Simulation summary

| formula | space group | case | functional | remark | result |
|---|---|---|---|---|---|
| ordered Ga0.2Al0.8P0.8As0.2 | Imm2, No. 44 | (010) face, t_film = 9.7 Å | mTASK | - | valence band maximum below the vacuum level 5.58 eV |
| Rh3Co7 | Amm2, No. 38 | - | SevenNet-l3i5 (machine-learned potential) | - | formation enthalpy 0.04 eV/atom |
| VSn | P6/mmm, No. 191 | (10-11) face, t_film = 7.6 Å | r2SCAN+SOC | doubtful: it includes the strain energy of another functional's geometry | surface energy per unit area 1.74 J/m2 |
| SrLaCu2Sb2 | P-3m1, No. 164 | (11-20) face, t_film = 6.6 Å | PBEsol | - | surface energy per unit area 1.04 J/m2 |
| Nb5CoRu5Pt | Imm2, No. 44 | - | HSE06 | doubtful: it includes the strain energy of another functional's geometry | excess enthalpy over a mechanical mixture of Immm Nb5Ru6Pt and Immm Nb5Co6Pt -5.766 meV/atom |
| Pt2Cu5Ge | Pbam, No. 55 | - | r²SCAN | - | unit-cell parameter a 5.273 Å; lattice parameter b 10.51 Å; c lattice constant 3.721 Å |
| thortveitite-type Sc2Ge2O7 | C2/m | P substituting for Ge, 1 in 6 | PBEsol | - | energy of substitution -0.14 eV |
| Ca4ZrPd5 | P4/mmm | (110) surface, 9.7 Å film | PBEsol | - | workfunction 3.17 eV |
| ordered Ba0.5Ca0.5O | Pnma, No. 62 | - | HSEsol | - | computed bandgap 4.18 eV |
| Zn3STe2 | Cc, No. 9 | - | GLLB-SC | - | m_e* 0.12 m₀ |
| orthorhombic MgSiN2 | Pna21 | Au substituting for Si, 6.25% Au | r2SCAN+D3(BJ) | - | net μ_spin per cell 3 μ_B; maximum site-projected spin moment 0.761 μ_B |
| MoO2Cl2 | - | F substituting for O (site 2 of 2) in a sheet, 1 in 8 | HSEsol | - | computed maximum gap around the Fermi energy 1.532 eV; computed electronic gap between occupied and empty levels 1.532 eV; net μ_spin per cell 1 μ_B |
| ScZrP2 | R-3m, No. 166 | - | r²SCAN | - | cell volume per atom 18.6 Å^3/atom |
| BaCuBiTe3 | P21/m, No. 11 | (010) face, t_film = 8.8 Å | HSE06 | - | valence band maximum below the vacuum level 4.86 eV |
| ZrSn2Se6 | P-31m | sheet, 1 layer | HSE06+D3 | - | CBM depth below vacuum 5.62 eV |
| MgCd6ZnSe8 | I-4m2 | As substituting for Se (next to 3 Cd and 1 Mg), 1 in 16 | r2SCAN+rVV10 | doubtful | net μ_spin per cell 1 μ_B; maximum site-projected spin moment 0.344 μ_B |